amorphous HfO2 surface with an OH density of 6.7 nm⁻², reaction O-H* + Hf(NMe2)4 → O-Hf(NMe2)3* + HNMe2 (Hf(NMe2)4 = tetrakis(dimethylamido)hafnium) at a full inhibitor layer of benzoic acid (bound by PhCOOH + OH* → C7H5O2* + H2O; 5.0 per nm²), less one molecule per cell,, 1.19 nm² periodic slab model
functional: r2SCAN+rVV10
remark: a surface atom is drawn up, over an unknown barrier; an unconfirmed saddle; one patch of a glass that a learned potential made; the inhibitors move aside, over an unknown barrier
Bader charge of the reacting O atom at the transition state: -1.31 e
Bader charge of the reacting H atom at the transition state: 0.57 e
Bader charge of the reacting Hf atom at the transition state: 2.47 e
Bader charge of the reacting N atom at the transition state: -1.26 e